First-principles data

Q: What does r2SCAN+rVV10//rev-vdW-DF2 give for the reaction 3 RhCl(PF3)2(g) + 11 SiH2I2(g) → Rh3Si4(s) + 11/2 SiI4(g) + 6 PF3(g) + 3/2 SiCl2(g) + 11 H2(g) (remark: this method missed its lab check, putting depositions too far uphill)?
A: The reaction energy from total electronic energies is -4.39 eV, the reaction Gibbs energy at 200 °C with all gaseous species at partial pressures of 1 bar is -9.99 eV, the reaction Gibbs energy at 300 °C with all gaseous species at partial pressures of 1 bar is -11.00 eV and the reaction Gibbs energy at 400 °C with all gaseous species at partial pressures of 1 bar is -12.01 eV.

Q: What does PBEsol on r2SCAN+rVV10 geometries give for TiO2 in the rutile structure ((111) film strained 25% of the way to the lattice of WO2, space group C2/c, the ideal rutile cell's axes a ≤ b) (remark: this method missed its lab check)?
A: The optical dielectric constant along the a axis is 7.10, the bb component of the electronic dielectric tensor is 7.10 and the optical dielectric constant along the c axis is 8.71.

Q: What does r2SCAN give for Ag interstitial in a-Ti42Si8N50 (relaxed from the largest voids, mean over sites) (remark: not checked against measurements; a learned potential made the glass; the glass settled further at some sites)?
A: The heat of solution relative to bulk Ag is 0.99 eV.

Task: estimate the B2GP-PLYP-D3(BJ)//ωB97X-D3(BJ) result for gaseous RhCl4⁺ (singlet, cation of: rhodium tetrachloride).
Answer: relative electronic energy of the triplet (singlet = 0) 0.51 eV

Q: What does r2SCAN+rVV10//rev-vdW-DF2 give for dissociation of adsorbed CH3NCH into adsorbed CH3NC and an adsorbed H atom on Ni-terminated δ-Ni2Si(100) (axes b < a < c) (remark: not checked against measurements)?
A: The reaction energy E_rxn, non-interacting separate adsorbates is 0.24 eV.

Q: What does r2SCAN + spin-orbit coupling + Boltzmann transport with a constant relaxation time give for BaPd2As2 in I4/mmm (r2SCAN structure) (remark: the same calculation in r2SCAN missed its lab check on Hall coefficients for a constant mean free path; a component's sign depends on the scattering that is assumed; so anisotropic that a polycrystal's value can lie far from the mean)?
A: The initial slope dρ_H/dB of the ordinary Hall resistivity for B ∥ a at 295 K (negative if electron-like) is 0.990 ×10⁻¹⁰ m³/C, the normal Hall coefficient at 295 K in a weak magnetic field parallel to c (negative for n-type conduction) is 4.11 ×10⁻¹⁰ m³/C and the ordinary ⟨R_H⟩ (295 K, B → 0, orientation average) is 2.03 ×10⁻¹⁰ m³/C.

Q: What does PBEsol ΔSCF on r2SCAN+rVV10 geometries give for an F atom (bonded to Zr of the surface; F-surface Zr 2.20 Å) of reacted NF3 (split into NO (with O from the slab, with no bond to the surface) and 3 × F (on Zr)) on hydroxylated monoclinic ZrO2(-111), with 4.5 bridging OH per nm² (coverage 0.75 per nm²) (remark: its lab check passed, but had no case like this; other products may be lower; less sure, as electrons probably drifted into a level that the hole pulls down)?
A: The BE(F 1s) relative to E_vac of the surface prior to adsorption (single-line experimental calibration) is 688.82 eV.

Task: estimate the r2SCAN+rVV10 result for tetrakis(tert-butoxo)hafnium adsorbed on a full inhibitor layer of acetic acid (bound by AcOH + OH* → C2H3O2* + H2O; 3.4 per nm²), less one molecule per cell, on amorphous SiO2 with 4.1×10¹⁴ OH/cm² (1.45 nm² cell) (remark: not checked against measurements; one patch of a glass that a learned potential made; the slab has a lower form).
Answer: molecular ΔE_ads (negative for binding) -1.13 eV